Simulation summary

With r2SCAN+rVV10, we obtain for C<sub>7</sub>H<sub>8</sub>N<sub>6</sub>O<sub>2</sub>S [P-1, triclinic] a shear modulus of 7.3 GPa, a modulus of elasticity in tension of 19.1 GPa, a Poisson's ratio of 0.31, a density of 1.69 g/cc, a B of 13.8 GPa and a universal anisotropy of 4.9.
With HSE06, we obtain for PaZnF<sub>6</sub> [Fm-3m, cubic] a largest sphere-integrated Pa moment magnitude of 0.79 Bohr magnetons.